Relaxed structures from a DFT study of an adlayer of Cp on Al/Cu-terminated θ-CuAl2(101)

They can include metastable forms and reference structures, such as a clean host or a free molecule. Learned potentials proposed many of the starting structures, and made any amorphous part.

A slab (Al48C5Cu24H5), relaxed in rev-vdW-DF2 with the first 30 atoms held:
82
Lattice="12.0884 0 0 -3.0221 11.6434 0 0 0 25" pbc="T T F"
Al 3.979 2.763 6
Al 10.023 2.763 6
Al 0.957 6.644 6
Al 7.001 6.644 6
Al -2.065 10.525 6
Al 3.979 10.525 6
Cu 0 1.254 6.348
Cu 6.044 1.254 6.348
Cu 3.022 5.135 6.348
Cu 9.066 5.135 6.348
Cu 0 9.016 6.348
Cu 6.044 9.016 6.348
Al 0.957 3.626 6.696
Al 7.001 3.626 6.696
Al 3.979 7.507 6.696
Al 10.023 7.507 6.696
Al 0.957 11.388 6.696
Al 7.001 11.388 6.696
Al 2.065 1.235 7.896
Al 8.11 1.235 7.896
Al -0.957 5.116 7.896
Al 5.088 5.116 7.896
Al 2.065 8.997 7.896
Al 8.11 8.997 7.896
Cu 3.022 3.607 8.244
Cu 9.066 3.607 8.244
Cu 0 7.488 8.244
Cu 6.044 7.488 8.244
Cu 3.022 11.369 8.244
Cu 9.066 11.369 8.244
Al 5.07 2.076 8.587
Al 11.137 2.095 8.592
Al 2.013 5.949 8.6
Al 8.103 5.961 8.611
Al 5.073 9.84 8.587
Al -0.969 9.86 8.582
Al 3.983 7.44 9.737
Al 10.025 7.491 9.713
Al 7.006 11.336 9.742
Al 0.983 3.567 9.813
Al 7.011 3.557 9.759
Al 0.98 11.322 9.754
Cu 3.021 2.026 10.136
Cu 9.053 2.041 10.141
Cu 6.022 5.918 10.14
Cu 3.015 9.804 10.132
Cu 9.039 9.821 10.115
Cu -0.031 5.928 10.247
Al 1.003 0.457 10.46
Al 7.003 0.497 10.505
Al 3.981 4.357 10.525
Al 10.046 4.358 10.525
Al 0.964 8.256 10.515
Al 6.975 8.284 10.478
Al 11.115 1.936 11.584
Al 2.061 5.915 11.62
Al 8.061 5.904 11.628
Al 5.038 1.988 11.651
Al -1.028 9.732 11.654
Al 5.04 9.778 11.658
Cu 3.071 0.369 12.026
Cu 9.084 0.432 12.028
Cu 6.071 4.306 12.031
Cu 3.081 8.201 12.015
Cu 9.015 8.229 11.967
Cu 0.065 4.256 12.121
Al 1.654 2.353 12.329
Al 7.694 2.503 12.343
Al 4.715 6.411 12.33
Al -1.374 6.53 12.285
Al 1.68 10.253 12.335
Al 7.711 10.307 12.334
C -0.413 4.804 14.315
C -1.183 6.036 14.358
H -0.842 3.813 14.46
C 0.948 5.159 14.475
H 1.779 4.46 14.551
H 9.854 6.079 14.649
C 1.044 6.569 14.601
C -0.242 7.109 14.555
H 1.967 7.134 14.711
H -0.504 8.162 14.652

A slab (Al48C5Cu24H5), relaxed in rev-vdW-DF2 with the first 30 atoms held:
82
Lattice="12.0884 0 0 -3.0221 11.6434 0 0 0 25" pbc="T T F"
Al 3.979 2.763 6
Al 10.023 2.763 6
Al 0.957 6.644 6
Al 7.001 6.644 6
Al -2.065 10.525 6
Al 3.979 10.525 6
Cu 0 1.254 6.348
Cu 6.044 1.254 6.348
Cu 3.022 5.135 6.348
Cu 9.066 5.135 6.348
Cu 0 9.016 6.348
Cu 6.044 9.016 6.348
Al 0.957 3.626 6.696
Al 7.001 3.626 6.696
Al 3.979 7.507 6.696
Al 10.023 7.507 6.696
Al 0.957 11.388 6.696
Al 7.001 11.388 6.696
Al 2.065 1.235 7.896
Al 8.11 1.235 7.896
Al -0.957 5.116 7.896
Al 5.088 5.116 7.896
Al 2.065 8.997 7.896
Al 8.11 8.997 7.896
Cu 3.022 3.607 8.244
Cu 9.066 3.607 8.244
Cu 0 7.488 8.244
Cu 6.044 7.488 8.244
Cu 3.022 11.369 8.244
Cu 9.066 11.369 8.244
Al 5.035 2.068 8.6
Al 11.124 2.08 8.611
Al 2.053 5.979 8.581
Al 8.096 5.959 8.587
Al 5.07 9.839 8.587
Al -0.952 9.858 8.592
Al 0.958 3.609 9.713
Al 7.005 3.559 9.737
Al 10.028 7.455 9.743
Al 4.002 7.441 9.753
Al 0.983 11.329 9.811
Al 7.011 11.32 9.759
Cu 9.043 2.037 10.141
Cu -0.027 5.94 10.116
Cu 6.037 5.924 10.132
Cu 3.021 9.789 10.136
Cu 9.052 9.803 10.14
Cu 2.989 2.048 10.25
Al 0.977 0.478 10.524
Al 7.001 0.477 10.526
Al 3.987 4.375 10.514
Al 9.998 4.403 10.478
Al 1.003 8.221 10.461
Al 7.003 8.26 10.505
Al 5.08 2.036 11.624
Al 11.085 2.024 11.627
Al -0.973 9.7 11.583
Al 1.996 5.852 11.651
Al 8.063 5.897 11.658
Al 5.039 9.752 11.651
Cu 9.093 0.426 12.031
Cu -0.049 4.346 11.968
Cu 6.103 4.321 12.015
Cu 3.071 8.133 12.026
Cu 9.084 8.194 12.028
Cu 3.086 0.374 12.118
Al 7.735 2.53 12.332
Al 1.651 2.65 12.294
Al -1.355 6.425 12.335
Al 4.702 6.374 12.334
Al 1.66 10.122 12.33
Al 7.696 10.268 12.342
C 2.667 0.891 14.322
C 1.793 2.046 14.365
H 4.885 0.741 14.532
C 3.996 1.366 14.465
C 2.634 3.202 14.537
H -0.693 11.511 14.48
H 0.734 2 14.621
C 3.968 2.777 14.577
H 2.279 4.226 14.645
H 4.837 3.424 14.667

A slab (Al48C5Cu24H5), relaxed in rev-vdW-DF2 with the first 30 atoms held:
82
Lattice="12.0884 0 0 -3.0221 11.6434 0 0 0 25" pbc="T T F"
Al 3.979 2.763 6
Al 10.023 2.763 6
Al 0.957 6.644 6
Al 7.001 6.644 6
Al -2.065 10.525 6
Al 3.979 10.525 6
Cu 0 1.254 6.348
Cu 6.044 1.254 6.348
Cu 3.022 5.135 6.348
Cu 9.066 5.135 6.348
Cu 0 9.016 6.348
Cu 6.044 9.016 6.348
Al 0.957 3.626 6.696
Al 7.001 3.626 6.696
Al 3.979 7.507 6.696
Al 10.023 7.507 6.696
Al 0.957 11.388 6.696
Al 7.001 11.388 6.696
Al 2.065 1.235 7.896
Al 8.11 1.235 7.896
Al -0.957 5.116 7.896
Al 5.088 5.116 7.896
Al 2.065 8.997 7.896
Al 8.11 8.997 7.896
Cu 3.022 3.607 8.244
Cu 9.066 3.607 8.244
Cu 0 7.488 8.244
Cu 6.044 7.488 8.244
Cu 3.022 11.369 8.244
Cu 9.066 11.369 8.244
Al 5.079 2.079 8.61
Al 11.079 2.068 8.601
Al 2.051 5.96 8.587
Al 8.097 5.979 8.581
Al -0.973 9.839 8.587
Al 5.092 9.858 8.591
Al 0.961 3.559 9.738
Al 7.002 3.608 9.713
Al 3.985 7.454 9.743
Al 10.046 7.441 9.753
Al 0.967 11.321 9.759
Al 7.027 11.329 9.81
Cu 2.999 2.038 10.141
Cu -0.006 5.924 10.132
Cu 6.018 5.939 10.117
Cu 3.008 9.803 10.14
Cu 9.066 9.789 10.136
Cu 9.033 2.048 10.252
Al 0.956 0.478 10.527
Al 7.02 0.479 10.524
Al 3.954 4.403 10.478
Al 10.032 4.375 10.514
Al 7.048 8.221 10.461
Al 0.959 8.26 10.505
Al 5.044 2.024 11.627
Al 11.123 2.036 11.627
Al 8.041 5.853 11.65
Al 5.071 9.7 11.582
Al 2.019 5.896 11.658
Al -1.005 9.752 11.651
Cu 3.049 0.427 12.031
Cu 0.058 4.321 12.015
Cu 5.996 4.346 11.968
Cu 9.115 8.133 12.026
Cu 3.04 8.194 12.028
Cu 9.128 0.372 12.117
Al 1.69 2.53 12.333
Al 7.702 2.655 12.298
Al -1.341 6.375 12.333
Al 4.689 6.425 12.335
Al 7.706 10.124 12.329
Al 1.653 10.269 12.342
C 8.724 0.872 14.325
C 7.819 1.999 14.368
H 10.948 0.789 14.527
C 10.041 1.387 14.461
C 8.624 3.182 14.527
H 5.396 11.483 14.487
H 6.757 1.924 14.607
C 9.972 2.796 14.566
H 10.822 3.47 14.648
H 8.239 4.194 14.641

A slab (Al48C5Cu24H5), relaxed in rev-vdW-DF2 with the first 30 atoms held:
82
Lattice="12.0884 0 0 -3.0221 11.6434 0 0 0 25" pbc="T T F"
Al 3.979 2.763 6
Al 10.023 2.763 6
Al 0.957 6.644 6
Al 7.001 6.644 6
Al -2.065 10.525 6
Al 3.979 10.525 6
Cu 0 1.254 6.348
Cu 6.044 1.254 6.348
Cu 3.022 5.135 6.348
Cu 9.066 5.135 6.348
Cu 0 9.016 6.348
Cu 6.044 9.016 6.348
Al 0.957 3.626 6.696
Al 7.001 3.626 6.696
Al 3.979 7.507 6.696
Al 10.023 7.507 6.696
Al 0.957 11.388 6.696
Al 7.001 11.388 6.696
Al 2.065 1.235 7.896
Al 8.11 1.235 7.896
Al -0.957 5.116 7.896
Al 5.088 5.116 7.896
Al 2.065 8.997 7.896
Al 8.11 8.997 7.896
Cu 3.022 3.607 8.244
Cu 9.066 3.607 8.244
Cu 0 7.488 8.244
Cu 6.044 7.488 8.244
Cu 3.022 11.369 8.244
Cu 9.066 11.369 8.244
Al 5.035 2.068 8.6
Al 11.125 2.079 8.611
Al 2.053 5.979 8.582
Al 8.095 5.959 8.587
Al 5.07 9.838 8.587
Al -0.951 9.858 8.592
Al 0.959 3.61 9.712
Al 7.005 3.558 9.737
Al 10.028 7.454 9.742
Al 4.002 7.441 9.754
Al 0.983 11.33 9.813
Al 7.012 11.32 9.76
Cu 9.044 2.037 10.14
Cu -0.028 5.94 10.115
Cu 6.037 5.923 10.132
Cu 3.02 9.788 10.137
Cu 9.053 9.804 10.141
Cu 2.99 2.047 10.247
Al 0.98 0.476 10.525
Al 7.004 0.475 10.524
Al 3.986 4.374 10.515
Al 9.996 4.404 10.478
Al 1.003 8.219 10.46
Al 7.003 8.259 10.505
Al 5.083 2.033 11.618
Al 11.083 2.022 11.628
Al -0.973 9.698 11.584
Al 1.993 5.851 11.655
Al 8.061 5.896 11.658
Al 5.038 9.75 11.651
Cu 9.093 0.425 12.031
Cu -0.052 4.348 11.967
Cu 6.102 4.319 12.015
Cu 3.071 8.131 12.026
Cu 9.083 8.194 12.029
Cu 3.086 0.375 12.123
Al 7.737 2.53 12.33
Al 1.646 2.648 12.284
Al -1.356 6.426 12.334
Al 4.701 6.371 12.336
Al 1.653 10.114 12.328
Al 7.694 10.265 12.343
C 2.589 0.92 14.316
C 1.833 2.161 14.359
C 3.953 1.259 14.481
H -0.875 11.577 14.454
H 4.775 0.549 14.559
H 0.781 2.214 14.648
C 4.065 2.667 14.611
C 2.785 3.223 14.561
H 4.994 3.221 14.726
H 2.535 4.279 14.658

A slab (Al48C5Cu24H5), relaxed in rev-vdW-DF2 with the first 30 atoms held:
82
Lattice="12.0884 0 0 -3.0221 11.6434 0 0 0 25" pbc="T T F"
Al 3.979 2.763 6
Al 10.023 2.763 6
Al 0.957 6.644 6
Al 7.001 6.644 6
Al -2.065 10.525 6
Al 3.979 10.525 6
Cu 0 1.254 6.348
Cu 6.044 1.254 6.348
Cu 3.022 5.135 6.348
Cu 9.066 5.135 6.348
Cu 0 9.016 6.348
Cu 6.044 9.016 6.348
Al 0.957 3.626 6.696
Al 7.001 3.626 6.696
Al 3.979 7.507 6.696
Al 10.023 7.507 6.696
Al 0.957 11.388 6.696
Al 7.001 11.388 6.696
Al 2.065 1.235 7.896
Al 8.11 1.235 7.896
Al -0.957 5.116 7.896
Al 5.088 5.116 7.896
Al 2.065 8.997 7.896
Al 8.11 8.997 7.896
Cu 3.022 3.607 8.244
Cu 9.066 3.607 8.244
Cu 0 7.488 8.244
Cu 6.044 7.488 8.244
Cu 3.022 11.369 8.244
Cu 9.066 11.369 8.244
Al 5.034 2.068 8.6
Al 11.124 2.08 8.611
Al 2.053 5.979 8.582
Al 8.095 5.959 8.587
Al 5.07 9.838 8.587
Al -0.952 9.858 8.592
Al 0.959 3.61 9.712
Al 7.005 3.559 9.738
Al 10.028 7.455 9.742
Al 4.002 7.441 9.754
Al 0.982 11.33 9.813
Al 7.011 11.32 9.759
Cu 9.043 2.037 10.14
Cu -0.028 5.94 10.115
Cu 6.037 5.923 10.132
Cu 3.02 9.788 10.136
Cu 9.052 9.803 10.141
Cu 2.989 2.048 10.249
Al 0.978 0.476 10.524
Al 7.002 0.476 10.525
Al 3.986 4.374 10.515
Al 9.996 4.404 10.478
Al 1.003 8.22 10.46
Al 7.002 8.259 10.505
Al 5.081 2.034 11.622
Al 11.082 2.023 11.627
Al -0.974 9.698 11.584
Al 1.994 5.851 11.653
Al 8.061 5.896 11.658
Al 5.038 9.751 11.651
Cu 9.092 0.425 12.031
Cu -0.052 4.348 11.966
Cu 6.102 4.32 12.015
Cu 3.07 8.131 12.026
Cu 9.083 8.194 12.028
Cu 3.085 0.374 12.121
Al 7.735 2.53 12.331
Al 1.644 2.646 12.286
Al -1.356 6.426 12.334
Al 4.701 6.372 12.335
Al 1.655 10.117 12.33
Al 7.694 10.266 12.343
C 2.611 0.909 14.317
C 1.811 2.121 14.36
H 4.812 0.619 14.548
C 3.964 1.299 14.473
H -0.815 11.552 14.463
H 0.756 2.139 14.638
C 4.025 2.71 14.596
C 2.724 3.219 14.55
H 2.436 4.264 14.65
H 4.934 3.299 14.701

A slab (Al48C10Cu24H10), relaxed in rev-vdW-DF2 with the first 30 atoms held:
92
Lattice="12.0884 0 0 -3.0221 11.6434 0 0 0 25" pbc="T T F"
Al 3.979 2.763 6
Al 10.023 2.763 6
Al 0.957 6.644 6
Al 7.001 6.644 6
Al -2.065 10.525 6
Al 3.979 10.525 6
Cu 0 1.254 6.348
Cu 6.044 1.254 6.348
Cu 3.022 5.135 6.348
Cu 9.066 5.135 6.348
Cu 0 9.016 6.348
Cu 6.044 9.016 6.348
Al 0.957 3.626 6.696
Al 7.001 3.626 6.696
Al 3.979 7.507 6.696
Al 10.023 7.507 6.696
Al 0.957 11.388 6.696
Al 7.001 11.388 6.696
Al 2.065 1.235 7.896
Al 8.11 1.235 7.896
Al -0.957 5.116 7.896
Al 5.088 5.116 7.896
Al 2.065 8.997 7.896
Al 8.11 8.997 7.896
Cu 3.022 3.607 8.244
Cu 9.066 3.607 8.244
Cu 0 7.488 8.244
Cu 6.044 7.488 8.244
Cu 3.022 11.369 8.244
Cu 9.066 11.369 8.244
Al 5.074 2.093 8.579
Al 11.12 2.093 8.579
Al 2.065 5.969 8.589
Al 8.111 5.969 8.589
Al -1.003 9.826 8.615
Al 5.042 9.827 8.616
Al 0.974 3.566 9.741
Al 7.017 3.566 9.739
Al 0.947 11.363 9.69
Al 6.992 11.365 9.69
Al 4.002 7.44 9.806
Al 10.046 7.442 9.809
Cu 3 2.055 10.103
Cu 9.044 2.058 10.1
Cu -0.007 5.905 10.13
Cu 6.039 5.905 10.13
Cu 2.976 9.805 10.241
Cu 9.021 9.805 10.241
Al 0.932 0.52 10.489
Al 6.974 0.522 10.487
Al 4.016 4.341 10.46
Al 10.059 4.341 10.46
Al 0.968 8.225 10.537
Al 7.013 8.224 10.539
Al 2.038 5.808 11.587
Al 8.082 5.81 11.591
Al -0.964 9.819 11.594
Al 5.073 9.819 11.594
Al 5.008 1.985 11.664
Al 11.052 1.984 11.664
Cu 9.046 0.477 11.948
Cu 3.006 0.474 11.953
Cu 0.038 4.256 12.021
Cu 6.083 4.256 12.021
Cu 3.079 8.136 12.109
Cu 9.126 8.141 12.116
Al 1.676 2.512 12.331
Al 7.721 2.516 12.329
Al -1.385 6.23 12.325
Al 4.662 6.231 12.324
Al 1.68 10.429 12.295
Al 7.708 10.421 12.284
C 2.647 8.617 14.332
C 8.607 8.666 14.33
C 1.761 9.758 14.37
C 7.824 9.888 14.365
H 2.323 7.587 14.474
H 8.189 7.667 14.451
C -2.127 9.035 14.505
C 3.969 9.108 14.485
C 2.583 10.927 14.543
H -1.296 8.336 14.582
H 4.86 8.484 14.55
H 0.699 9.697 14.602
H 6.768 9.921 14.634
C -2.048 10.446 14.631
C 3.924 10.517 14.594
C 8.749 10.973 14.57
H 5.238 0.303 14.652
H 11.497 0.379 14.663
H -1.139 11.034 14.74
H 4.778 11.187 14.678

A slab (Al48C10Cu24H10), relaxed in rev-vdW-DF2 with the first 30 atoms held:
92
Lattice="12.0884 0 0 -3.0221 11.6434 0 0 0 25" pbc="T T F"
Al 3.979 2.763 6
Al 10.023 2.763 6
Al 0.957 6.644 6
Al 7.001 6.644 6
Al -2.065 10.525 6
Al 3.979 10.525 6
Cu 0 1.254 6.348
Cu 6.044 1.254 6.348
Cu 3.022 5.135 6.348
Cu 9.066 5.135 6.348
Cu 0 9.016 6.348
Cu 6.044 9.016 6.348
Al 0.957 3.626 6.696
Al 7.001 3.626 6.696
Al 3.979 7.507 6.696
Al 10.023 7.507 6.696
Al 0.957 11.388 6.696
Al 7.001 11.388 6.696
Al 2.065 1.235 7.896
Al 8.11 1.235 7.896
Al -0.957 5.116 7.896
Al 5.088 5.116 7.896
Al 2.065 8.997 7.896
Al 8.11 8.997 7.896
Cu 3.022 3.607 8.244
Cu 9.066 3.607 8.244
Cu 0 7.488 8.244
Cu 6.044 7.488 8.244
Cu 3.022 11.369 8.244
Cu 9.066 11.369 8.244
Al 5.044 2.065 8.615
Al 11.087 2.064 8.615
Al 2.053 5.974 8.578
Al 8.099 5.975 8.579
Al -0.956 9.851 8.589
Al 5.09 9.851 8.589
Al 0.949 3.6 9.69
Al 6.994 3.603 9.688
Al 3.996 7.448 9.738
Al 10.041 7.448 9.741
Al 0.982 11.321 9.806
Al 7.026 11.323 9.809
Cu -0.02 5.937 10.103
Cu 6.024 5.94 10.1
Cu 3.019 9.787 10.13
Cu 9.061 9.787 10.131
Cu 2.98 2.043 10.24
Cu 9.026 2.043 10.239
Al 0.971 0.463 10.538
Al 7.016 0.463 10.541
Al 3.955 4.404 10.487
Al 10.002 4.401 10.49
Al 0.995 8.223 10.46
Al 7.038 8.224 10.46
Al 5.079 2.06 11.595
Al 11.129 2.058 11.595
Al -0.983 9.691 11.589
Al 5.061 9.693 11.593
Al 1.99 5.867 11.663
Al 8.033 5.867 11.663
Cu 6.029 4.361 11.947
Cu -0.011 4.356 11.954
Cu 3.062 8.138 12.021
Cu 9.107 8.138 12.022
Cu 3.085 0.375 12.108
Cu 9.13 0.381 12.116
Al 1.687 2.67 12.294
Al 7.719 2.669 12.282
Al -1.342 6.396 12.33
Al 4.703 6.4 12.327
Al 1.642 10.111 12.324
Al 7.682 10.111 12.327
C 2.696 0.872 14.332
C 8.635 0.928 14.332
C 1.806 2.01 14.371
C 7.864 2.159 14.365
H 4.911 0.75 14.534
C 9.994 1.284 14.499
C 4.017 1.369 14.473
C 2.625 3.182 14.537
H -0.644 11.486 14.484
H 5.185 11.578 14.461
H 10.818 0.577 14.575
H 0.746 1.946 14.617
H 6.811 2.202 14.646
C 10.087 2.694 14.62
C 3.967 2.779 14.58
C 8.801 3.234 14.562
H 2.254 4.201 14.643
H 11.002 3.274 14.725
H 4.818 3.452 14.657
H 8.539 4.288 14.651

A slab (Al48C10Cu24H10), relaxed in rev-vdW-DF2 with the first 30 atoms held:
92
Lattice="12.0884 0 0 -3.0221 11.6434 0 0 0 25" pbc="T T F"
Al 3.979 2.763 6
Al 10.023 2.763 6
Al 0.957 6.644 6
Al 7.001 6.644 6
Al -2.065 10.525 6
Al 3.979 10.525 6
Cu 0 1.254 6.348
Cu 6.044 1.254 6.348
Cu 3.022 5.135 6.348
Cu 9.066 5.135 6.348
Cu 0 9.016 6.348
Cu 6.044 9.016 6.348
Al 0.957 3.626 6.696
Al 7.001 3.626 6.696
Al 3.979 7.507 6.696
Al 10.023 7.507 6.696
Al 0.957 11.388 6.696
Al 7.001 11.388 6.696
Al 2.065 1.235 7.896
Al 8.11 1.235 7.896
Al -0.957 5.116 7.896
Al 5.088 5.116 7.896
Al 2.065 8.997 7.896
Al 8.11 8.997 7.896
Cu 3.022 3.607 8.244
Cu 9.066 3.607 8.244
Cu 0 7.488 8.244
Cu 6.044 7.488 8.244
Cu 3.022 11.369 8.244
Cu 9.066 11.369 8.244
Al 5.044 2.065 8.614
Al 11.089 2.065 8.615
Al 2.055 5.975 8.579
Al 8.098 5.975 8.578
Al -0.954 9.851 8.589
Al 5.089 9.851 8.589
Al 0.95 3.602 9.688
Al 6.994 3.601 9.689
Al 3.997 7.448 9.74
Al 10.041 7.448 9.739
Al 0.983 11.323 9.809
Al 7.027 11.322 9.807
Cu -0.019 5.94 10.1
Cu 6.026 5.938 10.102
Cu 3.018 9.787 10.131
Cu 9.064 9.788 10.13
Cu 2.983 2.044 10.239
Cu 9.027 2.044 10.24
Al 0.974 0.463 10.542
Al 7.018 0.464 10.54
Al 3.959 4.401 10.49
Al 10.002 4.403 10.488
Al 0.994 8.225 10.46
Al 7.039 8.224 10.46
Al 5.088 2.06 11.595
Al 11.127 2.061 11.596
Al -0.982 9.694 11.594
Al 5.062 9.693 11.591
Al 1.991 5.867 11.663
Al 8.036 5.868 11.663
Cu -0.012 4.361 11.948
Cu 6.035 4.358 11.952
Cu 3.064 8.138 12.022
Cu 9.108 8.138 12.021
Cu 3.089 0.382 12.115
Cu 9.132 0.378 12.109
Al 1.683 2.673 12.284
Al 7.738 2.678 12.291
Al -1.338 6.401 12.327
Al 4.705 6.398 12.329
Al 1.639 10.111 12.327
Al 7.686 10.111 12.325
C 2.632 0.931 14.333
C 8.743 0.893 14.332
C 7.871 2.046 14.371
C 1.839 2.146 14.368
H 10.956 0.734 14.532
C 3.986 1.313 14.489
C 10.072 1.368 14.472
C 8.71 3.204 14.537
H 5.386 11.511 14.486
H -0.797 11.573 14.472
H 4.824 0.621 14.559
H 6.813 1.999 14.627
C 4.053 2.725 14.605
C 10.044 2.779 14.578
C 2.756 3.24 14.554
H 8.357 4.229 14.638
H 2.475 4.289 14.643
H 0.786 2.17 14.65
H 4.958 3.322 14.7
H 10.907 3.438 14.655

A slab (Al48C10Cu24H10), relaxed in rev-vdW-DF2 with the first 30 atoms held:
92
Lattice="12.0884 0 0 -3.0221 11.6434 0 0 0 25" pbc="T T F"
Al 3.979 2.763 6
Al 10.023 2.763 6
Al 0.957 6.644 6
Al 7.001 6.644 6
Al -2.065 10.525 6
Al 3.979 10.525 6
Cu 0 1.254 6.348
Cu 6.044 1.254 6.348
Cu 3.022 5.135 6.348
Cu 9.066 5.135 6.348
Cu 0 9.016 6.348
Cu 6.044 9.016 6.348
Al 0.957 3.626 6.696
Al 7.001 3.626 6.696
Al 3.979 7.507 6.696
Al 10.023 7.507 6.696
Al 0.957 11.388 6.696
Al 7.001 11.388 6.696
Al 2.065 1.235 7.896
Al 8.11 1.235 7.896
Al -0.957 5.116 7.896
Al 5.088 5.116 7.896
Al 2.065 8.997 7.896
Al 8.11 8.997 7.896
Cu 3.022 3.607 8.244
Cu 9.066 3.607 8.244
Cu 0 7.488 8.244
Cu 6.044 7.488 8.244
Cu 3.022 11.369 8.244
Cu 9.066 11.369 8.244
Al 5.052 2.068 8.602
Al 11.097 2.068 8.601
Al 2.056 5.971 8.595
Al 8.1 5.97 8.595
Al -0.949 9.847 8.593
Al 5.095 9.847 8.593
Al 0.944 3.601 9.704
Al 6.988 3.6 9.703
Al 4.001 7.45 9.752
Al 10.044 7.451 9.752
Al 0.975 11.324 9.81
Al 7.019 11.325 9.81
Cu -0.027 5.935 10.11
Cu 6.017 5.934 10.11
Cu 3.025 9.79 10.13
Cu 9.068 9.791 10.132
Cu 2.987 2.043 10.204
Cu 9.031 2.043 10.201
Al 1.024 0.448 10.548
Al 7.068 0.449 10.546
Al 3.934 4.402 10.498
Al 9.976 4.404 10.497
Al 0.999 8.225 10.473
Al 7.043 8.224 10.473
Al 5.113 2.037 11.522
Al 11.154 2.037 11.518
Al -0.972 9.692 11.603
Al 5.07 9.692 11.602
Al 1.962 5.859 11.702
Al 8.006 5.859 11.705
Cu -0.046 4.346 11.967
Cu 6.001 4.345 11.968
Cu 3.061 8.139 12.028
Cu 9.105 8.141 12.028
Cu 3.1 0.385 12.129
Cu 9.14 0.386 12.126
Al 1.691 2.689 12.281
Al 7.745 2.696 12.281
Al 1.693 10.162 12.324
Al 7.729 10.158 12.325
Al -1.365 6.379 12.355
Al 4.678 6.376 12.356
C 3.044 1.217 14.286
H 4.132 1.235 14.312
C 9.076 1.19 14.285
H 10.165 1.164 14.314
C 2.209 2.422 14.32
C 8.291 2.428 14.316
H 2.624 3.411 14.543
H 8.747 3.404 14.519
C 2.227 0.13 14.654
C 8.218 0.14 14.667
H -0.467 10.739 14.746
C 0.908 1.99 14.78
C 6.978 2.054 14.789
H 5.481 10.736 14.759
C 0.921 0.609 14.937
H 0.057 2.653 14.927
H 6.154 2.751 14.935
C 6.936 0.673 14.956
H 6.065 0.088 15.249
H -2.949 11.629 15.219

A slab (Al48C15Cu24H15), relaxed in rev-vdW-DF2 with the first 30 atoms held:
102
Lattice="12.0884 0 0 -3.0221 11.6434 0 0 0 25" pbc="T T F"
Al 3.979 2.763 6
Al 10.023 2.763 6
Al 0.957 6.644 6
Al 7.001 6.644 6
Al -2.065 10.525 6
Al 3.979 10.525 6
Cu 0 1.254 6.348
Cu 6.044 1.254 6.348
Cu 3.022 5.135 6.348
Cu 9.066 5.135 6.348
Cu 0 9.016 6.348
Cu 6.044 9.016 6.348
Al 0.957 3.626 6.696
Al 7.001 3.626 6.696
Al 3.979 7.507 6.696
Al 10.023 7.507 6.696
Al 0.957 11.388 6.696
Al 7.001 11.388 6.696
Al 2.065 1.235 7.896
Al 8.11 1.235 7.896
Al -0.957 5.116 7.896
Al 5.088 5.116 7.896
Al 2.065 8.997 7.896
Al 8.11 8.997 7.896
Cu 3.022 3.607 8.244
Cu 9.066 3.607 8.244
Cu 0 7.488 8.244
Cu 6.044 7.488 8.244
Cu 3.022 11.369 8.244
Cu 9.066 11.369 8.244
Al 5.086 2.098 8.575
Al 11.127 2.085 8.572
Al 2.086 5.983 8.616
Al 8.071 5.959 8.592
Al -1.012 9.819 8.616
Al 5.051 9.84 8.599
Al 0.969 3.564 9.742
Al 0.93 11.369 9.671
Al 7.004 11.357 9.681
Al 7.016 3.564 9.769
Al 10.032 7.436 9.797
Al 4.011 7.497 9.803
Cu 9.065 2.04 10.065
Cu 2.994 2.055 10.102
Cu -0.029 5.901 10.113
Cu 6.004 5.911 10.216
Cu 2.971 9.827 10.221
Cu 9.024 9.799 10.24
Al 0.922 0.523 10.484
Al 7.024 0.512 10.457
Al 4.027 4.3 10.492
Al 10.066 4.318 10.461
Al 0.932 8.256 10.514
Al 7.003 8.227 10.558
Al 8.121 5.828 11.527
Al 5.053 1.934 11.592
Al 1.966 5.818 11.573
Al -0.968 9.835 11.613
Al 5.075 9.827 11.582
Al 11.04 1.975 11.687
Cu 9.081 0.446 11.929
Cu 2.996 0.481 11.951
Cu 0.018 4.247 12.024
Cu 6.13 4.21 12.103
Cu 9.137 8.144 12.121
Cu 3.003 8.185 12.068
Al 1.649 2.498 12.329
Al 7.853 2.5 12.28
Al -1.37 6.238 12.325
Al 4.523 6.243 12.266
Al 7.739 10.419 12.293
Al 1.703 10.492 12.273
C 5.92 4.905 14.33
C 4.819 5.88 14.337
C 2.86 8.659 14.289
H 6.975 5.171 14.39
C 8.569 8.731 14.376
H 5.08 8.921 14.434
C 4.09 9.372 14.403
C 1.802 9.629 14.358
C 7.896 10.019 14.392
H 2.71 7.602 14.495
H 8.069 7.769 14.48
H 0.754 9.39 14.532
C 3.813 10.745 14.509
C 2.412 10.92 14.493
H 4.549 11.547 14.549
H 4.898 0.214 14.643
C 5.375 3.65 14.638
H -1.374 8.21 14.636
C -2.14 8.979 14.55
C 8.914 11.019 14.588
H 11.756 0.447 14.656
H 5.943 2.727 14.737
C 3.636 5.126 14.707
H 4.99 6.892 14.719
H 6.855 10.157 14.686
C -1.937 10.381 14.663
H 2.63 5.531 14.811
H -0.98 10.885 14.776
C 3.975 3.792 14.853
H 3.285 2.979 15.077
